B2CS (I-42d, #122) | r2SCAN | mean longitudinal optical phonon energy 117 meV
barium hafnium zirconium oxide Ba2HfZrO6 (Fm-3m, #225) | r2SCAN | mean longitudinal optical phonon energy 68 meV
zinc tungsten oxide Zn2WO4 (C2/c, #15) | r2SCAN+U | mean longitudinal optical phonon energy 47 meV
CuHg2BS4 (I-4, #82) | r2SCAN | mean longitudinal optical phonon energy 20 meV
A-type Y2O3 | r2SCAN | mean longitudinal optical phonon energy 68 meV
sodium lutetium chloride NaLuCl4 (Pbcn, #60) | r2SCAN+rVV10 and r2SCAN | mean longitudinal optical phonon energy 26 meV
dysprosium tantalum oxide Dy3TaO7 (C2221, #20) | r2SCAN | mean longitudinal optical phonon energy 71 meV
rubidium samarium selenide RbSmSe2 (R-3m, #166) | r2SCAN+rVV10 and r2SCAN | mean longitudinal optical phonon energy 24 meV
LiTcO4·3H2O (P63mc) | r2SCAN+rVV10 and r2SCAN | mean longitudinal optical phonon energy 67 meV
Zr3GeO8 (I-42m, #121) | r2SCAN | mean longitudinal optical phonon energy 73 meV
chalcopyrite LiInTe2 (I-42d, #122) | r2SCAN+rVV10 and r2SCAN | mean longitudinal optical phonon energy 22 meV
barium lanthanum platinum oxide BaLa2PtO5 (P4/mbm, #127) | r2SCAN | mean longitudinal optical phonon energy 44 meV
cesium zinc hydride Cs2ZnH4 (Pnma, #62) | r2SCAN | mean longitudinal optical phonon energy 46 meV
rubidium lithium molybdenum oxide RbLiMoO4 (Cc, #9) | r2SCAN | mean longitudinal optical phonon energy 39 meV
copper scandium selenide CuSc5Se8 (F-43m, #216) | r2SCAN | mean longitudinal optical phonon energy 34 meV
cesium holmium sulfide CsHoS2 (R-3m, #166) | r2SCAN+rVV10 and r2SCAN | mean longitudinal optical phonon energy 33 meV
BaS3 (P-421m) | r2SCAN+rVV10 and r2SCAN | mean longitudinal optical phonon energy 22 meV
strontium gallium arsenide Sr3Ga2As4 (C2/c, #15) | r2SCAN+rVV10 and r2SCAN | mean longitudinal optical phonon energy 23 meV
BaAgSeF (P4/nmm) | r2SCAN | mean longitudinal optical phonon energy 25 meV
BaSr2MoN4 (Pmn21) | r2SCAN | mean longitudinal optical phonon energy 49 meV
Y2Zr2O5Se2 (I4/mmm) | r2SCAN | mean longitudinal optical phonon energy 59 meV
In2Te2S (I41md, #109) | r2SCAN+rVV10 and r2SCAN | mean longitudinal optical phonon energy 19 meV
calcium bismuth fluoride Ca5Bi3F (I4/mcm, #140) | r2SCAN+rVV10 and r2SCAN | mean longitudinal optical phonon energy 20 meV
sodium magnesium antimonide NaMgSb (P4/nmm, #129) | r2SCAN+rVV10 and r2SCAN | mean longitudinal optical phonon energy 22 meV
BaCeN2 (P63/mmc) | r2SCAN | mean longitudinal optical phonon energy 56 meV
zinc antimonide ZnSb2 (P21/c, #14) | r2SCAN+rVV10 and r2SCAN | mean longitudinal optical phonon energy 17 meV
Ag4CdSi2S7 (Cc) | r2SCAN | mean longitudinal optical phonon energy 26 meV
Cu2MgSiSe4 (I-42m, #121) | r2SCAN | mean longitudinal optical phonon energy 37 meV
BiCuP2Se6 (R-3) | r2SCAN+rVV10 and r2SCAN | mean longitudinal optical phonon energy 18 meV
strontium bismuth oxide Sr5Bi2O2 (P4/mmm, #123) | r2SCAN+rVV10 and r2SCAN | mean longitudinal optical phonon energy 26 meV
Nd3CuSiS7 (P63, #173) | r2SCAN | mean longitudinal optical phonon energy 32 meV
Ag2InAsS4 (P1) | r2SCAN | mean longitudinal optical phonon energy 24 meV